Fe2CoNi (space group P2/m), -1.6% biaxial strain in the (100) plane by DFT-PBE -> maximum distance from Co to its first-shell neighbors 2.472 Å, out-of-plane strain normal to (100) 0.944 %
RuIrCo2 (space group C2/m), +1.6% uniaxial strain along [010] by DFT-PBE -> maximum distance from Co to its first-shell neighbors 2.680 Å, average lateral strain -0.368 %
Co5 Ru3 (space group Pmm2) by DFT (LDA) -> maximum distance from Co to its first-shell neighbors 2.586 Å
Co1 Ir2 Ru3 (space group C2/m), +1% (100) biaxial strain by DFT-PBEsol -> maximum distance from Co to its first-shell neighbors 2.686 Å, out-of-plane strain normal to (100) -0.533 %
Al6 Co2 Rh1 Ru3 (space group Cmmm), +1.6% (001) biaxial strain by DFT-r2SCAN -> maximum distance from Co to its first-shell neighbors 2.548 Å, out-of-plane strain normal to (001) -1.025 %
CoTiNi2Ge4 (space group Pm), +2% biaxial strain in the (100) plane by DFT-PBEsol (remark: doubtful) -> maximum distance from Co to its first-shell neighbors 2.965 Å
Sc3CoBC3 (space group Cm), -1.5% uniaxial strain along [100] by DFT-PBE -> maximum distance from Co to its first-shell neighbors 2.132 Å, average lateral strain 0.382 %
CoAl2 (space group Cmmm) by DFT (LDA) -> maximum distance from Co to its first-shell neighbors 3.025 Å